Computed values

Calculations on Na0.34Si0.34Al0.32O1.33 glass with r2SCAN+rVV10 (remark: a learned potential made the glass; this method failed its lab check; its conductivities tend to be low) yield a κ at 300 K in the Allen-Feldman model of 0.867 W/m·K and a Dth at 300 K of 0.426 mm²/s. Calculations on Ge28Sb7Si6Te59 glass with r2SCAN+rVV10 (remark: a learned potential made the glass; this method failed its lab check; its conductivities tend to be low) yield a κ at 300 K in the Allen-Feldman model of 0.142 W/m·K and a Dth at 300 K of 0.117 mm²/s. Calculations on Ti0.47La0.2Al0.18Nb0.15O1.885 glass with r2SCAN+rVV10 (remark: a learned potential made the glass; this method failed its lab check; its conductivities tend to be low) yield a κ at 300 K in the Allen-Feldman model of 0.903 W/m·K and a Dth at 300 K of 0.379 mm²/s. With r2SCAN+rVV10, we obtain for Al0.49Y0.29Hf0.22O1.61 glass (remark: a learned potential made the glass; this method failed its lab check; its conductivities tend to be low) a κ at 300 K in the Allen-Feldman model of 0.872 W/m·K and a Dth at 300 K of 0.363 mm²/s. Calculations on Nb0.5Hf0.25La0.25O2.125 glass with r2SCAN+rVV10 (remark: a learned potential made the glass; this method failed its lab check; its conductivities tend to be low) yield a κ at 300 K in the Allen-Feldman model of 0.723 W/m·K and a Dth at 300 K of 0.319 mm²/s. With r2SCAN+rVV10, we obtain for Ge0.3Nb0.26Ta0.24Hf0.2O2.25 glass (remark: a learned potential made the glass; this method failed its lab check; its conductivities tend to be low) a κ at 300 K in the Allen-Feldman model of 0.656 W/m·K and a Dth at 300 K of 0.306 mm²/s. With r2SCAN+rVV10, we obtain for Ge14Sb24Te62 glass (remark: a learned potential made the glass; this method failed its lab check; its conductivities tend to be low) a κ at 300 K in the Allen-Feldman model of 0.152 W/m·K and a Dth at 300 K of 0.129 mm²/s. Calculations on amorphous Zn73Al27 oxide with r2SCAN+rVV10 (remark: a learned potential made the glass; this method failed its lab check; its conductivities tend to be low) yield a κ at 300 K in the Allen-Feldman model of 0.752 W/m·K and a Dth at 300 K of 0.291 mm²/s. With r2SCAN+rVV10, we obtain for B-H glass (20 at.% H, balance B, 1.748 g/cc) (remark: a learned potential made the glass; the alloy has partly unmixed; this method failed its lab check; its conductivities tend to be low) a κ at 300 K in the Allen-Feldman model of 0.845 W/m·K and a Dth at 300 K of 0.384 mm²/s. With r2SCAN+rVV10, we obtain for Al0.5Si0.5OxNy glass (N/(N+O) = 0.06) (remark: a learned potential made the glass; this method failed its lab check; its conductivities tend to be low) a κ at 300 K in the Allen-Feldman model of 1.07 W/m·K and a Dth at 300 K of 0.521 mm²/s. With r2SCAN+rVV10, we obtain for Hf0.64Sc0.28Zr0.08OxNy glass (N/(N+O) = 0.22) (remark: a learned potential made the glass; this method failed its lab check; its conductivities tend to be low) a κ at 300 K in the Allen-Feldman model of 0.845 W/m·K and a Dth at 300 K of 0.336 mm²/s. Calculations on Si0.41Al0.38Ca0.21O1.6 glass with r2SCAN+rVV10 (remark: a learned potential made the glass; this method failed its lab check; its conductivities tend to be low) yield a κ at 300 K in the Allen-Feldman model of 0.969 W/m·K and a Dth at 300 K of 0.471 mm²/s.